First-principles data

| formula | space group | case | theory | remark | (3+/4+) CTL above the VBM [eV] | (3+/4+) CTL below the CBM [eV] |
|---|---|---|---|---|---|---|
| monoclinic HfO2 | P21/c | C on O's site, on the O site with 3 Hf neighbours at a mean 2.08 Å, net spin 0 μB at charge +4 and 1 μB at charge +3, in a metastable form at charge +4 | HSE06 | it has rearranged away from the named sites | 2.40 | 3.32 |